First-principles data

LiNiRuGe (lithium nickel ruthenium germanide) (space group P42/mmc, No. 131)
functional: r²SCAN
magnetization M: 0.00 Bohr magnetons per atom